Calculated properties

* ZrNI (R-3m): r²SCAN+rVV10 electron effective mass m* 0.84 m0
* Nd6Si4S17 (#2): r2SCAN meta-GGA electron effective mass m* 4.40 m0